Simulation summary

crystal, space group, system, method, remark, result
Ba2Sr3CaMg2Si4O16, "Pm, No. 6", conduction electrons, HSE06 + spin-orbit coupling, -, Seebeck coefficient at 300 K (doping 1e+18 per cm³) -381 μV/K; Seebeck coefficient at 300 K (doping 1e+19 per cm³) -192 μV/K; Seebeck coefficient at 300 K (doping 1e+20 per cm³) -59 μV/K
BaNb2V2O11, "R-3m, No. 166", mobile holes (h⁺), HSE06 + spin-orbit coupling, -, Seebeck coefficient at 300 K (doping 1e+18 per cm³) 604 μV/K; Seebeck coefficient at 300 K (doping 1e+19 per cm³) 406 μV/K; Seebeck coefficient at 300 K (doping 1e+20 per cm³) 210 μV/K; Seebeck coefficient at 300 K (doping 1e+21 per cm³) 98 μV/K
LaBiO4, C2/c, electrons, HSE06 + spin-orbit coupling, -, Seebeck coefficient at 300 K (doping 1e+18 per cm³) -391 μV/K; Seebeck coefficient at 300 K (doping 1e+19 per cm³) -202 μV/K; Seebeck coefficient at 300 K (doping 1e+20 per cm³) -63 μV/K
Cu2O, Fd-3m, holes, r2SCAN + spin-orbit coupling, "The undoped crystal's own electrons and holes change the coefficient by 10 μV/K or more up to 10¹⁸ per cm³ at 900 K, and the second set's often at heavier doping and lower temperature too. Those values hang on the gap, and on giving electrons and holes the same relaxation time. r2SCAN usually makes a gap too narrow. HSE06 gives these bands a gap of 2.55 eV", Seebeck coefficient at 300 K (doping 1e+18 per cm³) 558 μV/K; Seebeck coefficient at 300 K (doping 1e+19 per cm³) 362 μV/K; Seebeck coefficient at 300 K (doping 1e+20 per cm³) 184 μV/K; Seebeck coefficient at 300 K (doping 1e+21 per cm³) 88 μV/K
Tl2SiSe3, "P-1, No. 2", mobile holes (h⁺), r2SCAN + spin-orbit coupling, -, Seebeck coefficient at 300 K (doping 1e+18 per cm³) 555 μV/K; Seebeck coefficient at 300 K (doping 1e+19 per cm³) 358 μV/K; Seebeck coefficient at 300 K (doping 1e+20 per cm³) 175 μV/K; Seebeck coefficient at 300 K (doping 1e+21 per cm³) 56 μV/K
BaMg4Si3, P4/mmm, electrons, HSE06 + spin-orbit coupling, -, Seebeck coefficient at 300 K (doping 1e+18 per cm³) 31 μV/K; Seebeck coefficient at 300 K (doping 1e+19 per cm³) 30 μV/K; Seebeck coefficient at 300 K (doping 1e+20 per cm³) 15 μV/K; Seebeck coefficient at 300 K (doping 1e+21 per cm³) -19 μV/K
ZnAs2, P21/c, electrons, HSE06 + spin-orbit coupling, -, Seebeck coefficient at 300 K (doping 1e+18 per cm³) -281 μV/K; Seebeck coefficient at 300 K (doping 1e+19 per cm³) -114 μV/K; Seebeck coefficient at 300 K (doping 1e+20 per cm³) -74 μV/K; Seebeck coefficient at 300 K (doping 1e+21 per cm³) -36 μV/K
BiPdSbO6, "P312, No. 149", mobile holes (h⁺), HSE06 + spin-orbit coupling, -, Seebeck coefficient at 300 K (doping 1e+18 per cm³) 420 μV/K; Seebeck coefficient at 300 K (doping 1e+19 per cm³) 231 μV/K; Seebeck coefficient at 300 K (doping 1e+20 per cm³) 110 μV/K; Seebeck coefficient at 300 K (doping 1e+21 per cm³) 78 μV/K
CuBS2, I-42d, holes, HSE06 + spin-orbit coupling, -, Seebeck coefficient at 300 K (doping 1e+18 per cm³) 486 μV/K; Seebeck coefficient at 300 K (doping 1e+19 per cm³) 296 μV/K; Seebeck coefficient at 300 K (doping 1e+20 per cm³) 154 μV/K; Seebeck coefficient at 300 K (doping 1e+21 per cm³) 92 μV/K
ordered Mg0.5Zn0.5Se, "P3m1, No. 156", conduction electrons, HSE06 + spin-orbit coupling, -, Seebeck coefficient at 300 K (doping 1e+18 per cm³) -244 μV/K; Seebeck coefficient at 300 K (doping 1e+19 per cm³) -87 μV/K; Seebeck coefficient at 300 K (doping 1e+20 per cm³) -24 μV/K
Al10Si2O19, "Pm, No. 6", conduction electrons, r2SCAN + spin-orbit coupling, -, Seebeck coefficient at 300 K (doping 1e+18 per cm³) -436 μV/K; Seebeck coefficient at 300 K (doping 1e+19 per cm³) -243 μV/K; Seebeck coefficient at 300 K (doping 1e+20 per cm³) -83 μV/K
RbBiS2, "R-3m, No. 166", mobile holes (h⁺), HSE06 + spin-orbit coupling, -, Seebeck coefficient at 300 K (doping 1e+18 per cm³) 772 μV/K; Seebeck coefficient at 300 K (doping 1e+19 per cm³) 574 μV/K; Seebeck coefficient at 300 K (doping 1e+20 per cm³) 376 μV/K; Seebeck coefficient at 300 K (doping 1e+21 per cm³) 182 μV/K
Na2UF8, "I4/mmm, No. 139", conduction electrons, HSE06 + spin-orbit coupling, "The electrons are so heavy that they may hop rather than move in bands, which the calculation assumes", Seebeck coefficient at 300 K (doping 1e+18 per cm³) -859 μV/K; Seebeck coefficient at 300 K (doping 1e+19 per cm³) -660 μV/K; Seebeck coefficient at 300 K (doping 1e+20 per cm³) -462 μV/K; Seebeck coefficient at 300 K (doping 1e+21 per cm³) -261 μV/K
trigonal BaSi2, P-3m1, holes, r2SCAN + spin-orbit coupling, "The undoped crystal's own electrons and holes change the coefficient by 10 μV/K or more up to 10²¹ per cm³ at 300 K, up to 10²¹ at 600 K and up to 10²¹ at 900 K, and the second set's often at heavier doping and lower temperature too. Those values, of which some even have their sign reversed, hang on the overlap, and on giving electrons and holes the same relaxation time. r2SCAN can close a real gap. HSE06 gives these bands no gap", Seebeck coefficient at 300 K (doping 1e+18 per cm³) -1 μV/K; Seebeck coefficient at 300 K (doping 1e+19 per cm³) -1 μV/K; Seebeck coefficient at 300 K (doping 1e+20 per cm³) -1 μV/K; Seebeck coefficient at 300 K (doping 1e+21 per cm³) 0 μV/K
NaAlSe2, "I4/mcm, No. 140", conduction electrons, HSE06 + spin-orbit coupling, -, Seebeck coefficient at 300 K (doping 1e+18 per cm³) -292 μV/K; Seebeck coefficient at 300 K (doping 1e+19 per cm³) -119 μV/K; Seebeck coefficient at 300 K (doping 1e+20 per cm³) -31 μV/K
rhombohedral pyrochlore La3Zn2Sb3O14, -, conduction electrons, HSE06 + spin-orbit coupling, -, Seebeck coefficient at 300 K (doping 1e+18 per cm³) -366 μV/K; Seebeck coefficient at 300 K (doping 1e+19 per cm³) -179 μV/K; Seebeck coefficient at 300 K (doping 1e+20 per cm³) -52 μV/K
BaLaAgTeS2, "Cmcm, No. 63", conduction electrons, r2SCAN + spin-orbit coupling, -, Seebeck coefficient at 300 K (doping 1e+18 per cm³) -513 μV/K; Seebeck coefficient at 300 K (doping 1e+19 per cm³) -316 μV/K; Seebeck coefficient at 300 K (doping 1e+20 per cm³) -133 μV/K; Seebeck coefficient at 300 K (doping 1e+21 per cm³) -29 μV/K
BeBr2, Ibam, holes, r2SCAN + spin-orbit coupling, -, Seebeck coefficient at 300 K (doping 1e+18 per cm³) 724 μV/K; Seebeck coefficient at 300 K (doping 1e+19 per cm³) 526 μV/K; Seebeck coefficient at 300 K (doping 1e+20 per cm³) 329 μV/K; Seebeck coefficient at 300 K (doping 1e+21 per cm³) 144 μV/K
Sr3ZnPtO6, "R-3c, No. 167", mobile holes (h⁺), r2SCAN + spin-orbit coupling, -, Seebeck coefficient at 300 K (doping 1e+18 per cm³) 736 μV/K; Seebeck coefficient at 300 K (doping 1e+19 per cm³) 537 μV/K; Seebeck coefficient at 300 K (doping 1e+20 per cm³) 340 μV/K; Seebeck coefficient at 300 K (doping 1e+21 per cm³) 146 μV/K
LiNdGe, "P-62m, No. 189", mobile holes (h⁺), r2SCAN + spin-orbit coupling, "The undoped crystal's own electrons and holes change the coefficient by 10 μV/K or more up to 10²⁰ per cm³ at 300 K, up to 10²⁰ at 600 K and up to 10²¹ at 900 K, and the second set's often at heavier doping and lower temperature too. Those values, of which some even have their sign reversed, hang on the overlap, and on giving electrons and holes the same relaxation time. r2SCAN can close a real gap. In the DFT code and without spin-orbit coupling, HSE06 gives these bands no gap", Seebeck coefficient at 300 K (doping 1e+18 per cm³) -50 μV/K; Seebeck coefficient at 300 K (doping 1e+19 per cm³) -17 μV/K; Seebeck coefficient at 300 K (doping 1e+20 per cm³) 95 μV/K; Seebeck coefficient at 300 K (doping 1e+21 per cm³) 60 μV/K
W2MoSe4S2, "P3m1, No. 156", conduction electrons, HSE06 + spin-orbit coupling, -, Seebeck coefficient at 300 K (doping 1e+18 per cm³) -444 μV/K; Seebeck coefficient at 300 K (doping 1e+19 per cm³) -249 μV/K; Seebeck coefficient at 300 K (doping 1e+20 per cm³) -72 μV/K
ScTaCo2Sb2, "Pmn21, No. 31", mobile holes (h⁺), HSE06 + spin-orbit coupling, -, Seebeck coefficient at 300 K (doping 1e+18 per cm³) 522 μV/K; Seebeck coefficient at 300 K (doping 1e+19 per cm³) 325 μV/K; Seebeck coefficient at 300 K (doping 1e+20 per cm³) 140 μV/K; Seebeck coefficient at 300 K (doping 1e+21 per cm³) 72 μV/K
CaCu2F8, "I422, No. 97", mobile holes (h⁺), r2SCAN + spin-orbit coupling, "The undoped crystal's own electrons and holes change the coefficient by 10 μV/K or more up to 10¹⁸ per cm³ at 900 K, and the second set's often at heavier doping and lower temperature too. Those values hang on the gap, and on giving electrons and holes the same relaxation time. r2SCAN usually makes a gap too narrow. HSE06 gives these bands a gap of 3.84 eV; The holes are so heavy that they may hop rather than move in bands, which the calculation assumes", Seebeck coefficient at 300 K (doping 1e+18 per cm³) 801 μV/K; Seebeck coefficient at 300 K (doping 1e+19 per cm³) 603 μV/K; Seebeck coefficient at 300 K (doping 1e+20 per cm³) 405 μV/K; Seebeck coefficient at 300 K (doping 1e+21 per cm³) 209 μV/K
Tb2MgGe2, "P4/mbm, No. 127", conduction electrons, HSE06, -, Seebeck coefficient at 300 K (doping 1e+18 per cm³) 2 μV/K; Seebeck coefficient at 300 K (doping 1e+19 per cm³) 2 μV/K; Seebeck coefficient at 300 K (doping 1e+20 per cm³) 2 μV/K; Seebeck coefficient at 300 K (doping 1e+21 per cm³) 2 μV/K
CaZn3O4, Amm2, holes, HSE06 + spin-orbit coupling, -, Seebeck coefficient at 300 K (doping 1e+18 per cm³) 663 μV/K; Seebeck coefficient at 300 K (doping 1e+19 per cm³) 466 μV/K; Seebeck coefficient at 300 K (doping 1e+20 per cm³) 274 μV/K; Seebeck coefficient at 300 K (doping 1e+21 per cm³) 118 μV/K
InAlSb2, P-4m2, holes, HSE06 + spin-orbit coupling, -, Seebeck coefficient at 300 K (doping 1e+18 per cm³) 336 μV/K; Seebeck coefficient at 300 K (doping 1e+19 per cm³) 187 μV/K; Seebeck coefficient at 300 K (doping 1e+20 per cm³) 84 μV/K
AgAsSe3F6, "C2/m, No. 12", conduction electrons, r2SCAN + spin-orbit coupling, -, Seebeck coefficient at 300 K (doping 1e+18 per cm³) -586 μV/K; Seebeck coefficient at 300 K (doping 1e+19 per cm³) -389 μV/K; Seebeck coefficient at 300 K (doping 1e+20 per cm³) -198 μV/K; Seebeck coefficient at 300 K (doping 1e+21 per cm³) -56 μV/K
low-temperature monoclinic barium bismuthate, "P21/c, No. 14", mobile holes (h⁺), HSE06 + spin-orbit coupling, -, Seebeck coefficient at 300 K (doping 1e+18 per cm³) 628 μV/K; Seebeck coefficient at 300 K (doping 1e+19 per cm³) 430 μV/K; Seebeck coefficient at 300 K (doping 1e+20 per cm³) 233 μV/K; Seebeck coefficient at 300 K (doping 1e+21 per cm³) 62 μV/K
AgInTe2 (silver indium telluride), "Pna21, No. 33", conduction electrons, HSE06 + spin-orbit coupling, -, Seebeck coefficient at 300 K (doping 1e+18 per cm³) -190 μV/K; Seebeck coefficient at 300 K (doping 1e+19 per cm³) -62 μV/K
AlTa3(PO4)6, R3, holes, HSE06 + spin-orbit coupling, "The holes are so heavy that they may hop rather than move in bands, which the calculation assumes", Seebeck coefficient at 300 K (doping 1e+18 per cm³) 709 μV/K; Seebeck coefficient at 300 K (doping 1e+19 per cm³) 511 μV/K; Seebeck coefficient at 300 K (doping 1e+20 per cm³) 317 μV/K; Seebeck coefficient at 300 K (doping 1e+21 per cm³) 146 μV/K
Cs(NH3)NH2, Pnma, electrons, r2SCAN + spin-orbit coupling, -, Seebeck coefficient at 300 K (doping 1e+18 per cm³) -382 μV/K; Seebeck coefficient at 300 K (doping 1e+19 per cm³) -193 μV/K; Seebeck coefficient at 300 K (doping 1e+20 per cm³) -58 μV/K
Pd2GeO6, C2/m, holes, HSE06 + spin-orbit coupling, -, Seebeck coefficient at 300 K (doping 1e+18 per cm³) 700 μV/K; Seebeck coefficient at 300 K (doping 1e+19 per cm³) 502 μV/K; Seebeck coefficient at 300 K (doping 1e+20 per cm³) 308 μV/K; Seebeck coefficient at 300 K (doping 1e+21 per cm³) 142 μV/K